Calculated properties

Compound & Space group & Case & Functional & Remark & Result \\
\hline
BaPt4Al4 & I4/m & (100) surface, 8.7 Å film & DFT (PBEsol) & doubtful & density of states within about 0.2 eV of the Fermi level 0.510 states/eV per atom \\
ordered Hf$_{0.2}$Zr$_{0.4}$Ti$_{0.4}$N & Immm, No. 71 & (010) surface plane, 8.9 Å film & SCAN+rVV10 & - & density of states within about 0.2 eV of the Fermi level 0.487 states/eV per atom \\
Ti$_2$TaZn$_6$ & P6/mmm, No. 191 & (10-10) surface plane, 18.9 Å film & r2SCAN+SOC & - & density of states within about 0.2 eV of the Fermi level 0.812 states/eV per atom \\
MnPdNiGa & I-4m2 & (100) surface, 7.6 Å film & HISS & - & density of states within about 0.2 eV of the Fermi level 0.316 states/eV per atom; spin polarisation near the Fermi level -23.38 %; largest spin moment on one atom 4.610 μB \\
AgCu$_4$Zn$_5$ & P4/mmm, No. 123 & (110) surface plane, 8.1 Å film & r2SCAN+SOC & doubtful & density of states within about 0.2 eV of the Fermi level 0.259 states/eV per atom \\
RuFe$_2$Al$_3$ & P4/mmm, No. 123 & (110) surface plane, 4.1 Å film & HISS & doubtful: the cells may be in different spin or electronic states, so their differences needn't come from the stated change & density of states within about 0.2 eV of the Fermi level 0.223 states/eV per atom; spin polarisation near the Fermi level 18.84 %; largest spin moment on one atom 3.123 μB \\
Y4PdAg2Ga & R-3m & (10-10) surface, 7.2 Å film & r2SCAN+D3(BJ)+SOC & - & density of states within about 0.2 eV of the Fermi level 0.680 states/eV per atom \\
BaMnRuP2 & I-4m2 & (100) surface, 5.8 Å film & rMS-RPBEl & - & density of states within about 0.2 eV of the Fermi level 0.611 states/eV per atom; spin polarisation near the Fermi level -34.09 %; largest spin moment on one atom 3.304 μB \\
Ca3Ni2Sn4 & C2/m & (010) surface, 6.8 Å film & DFT (PBEsol) & - & density of states within about 0.2 eV of the Fermi level 0.647 states/eV per atom \\
YRh$_2$Zn$_4$ & P4$_2$/mnm, No. 136 & (100) surface plane, 14.7 Å film & r2SCAN meta-GGA & - & density of states within about 0.2 eV of the Fermi level 0.352 states/eV per atom \\
ScAlGe & P4/nmm, No. 129 & - & DFT-LDA & - & density of states within about 0.2 eV of the Fermi level 0.546 states/eV per atom \\
Ti$_2$CoGa & P4/mmm, No. 123 & - & r2SCAN+rVV10 & - & density of states within about 0.2 eV of the Fermi level 1.032 states/eV per atom; mean Fermi velocity 1.990 10⁵ m/s \\
ZrAu$_2$Ga & Fm-3m, No. 225 & (110) surface plane, 7.0 Å film & HSE06 hybrid DFT & doubtful & density of states within about 0.2 eV of the Fermi level 0.469 states/eV per atom \\
Ti$_{13}$Ni$_2$ & P-1, No. 2 & (010) surface plane, 12.8 Å film & DFT-LDA & - & density of states within about 0.2 eV of the Fermi level 1.403 states/eV per atom \\
NbAu$_2$ & P6/mmm, No. 191 & (10-10) surface plane, 4.0 Å film & HSE06 hybrid DFT & - & density of states within about 0.2 eV of the Fermi level 1.036 states/eV per atom \\
Mg$_3$Ga & P-6m2, No. 187 & (11-20) surface plane, 7.9 Å film & DFT-LDA & doubtful & density of states within about 0.2 eV of the Fermi level 0.393 states/eV per atom \\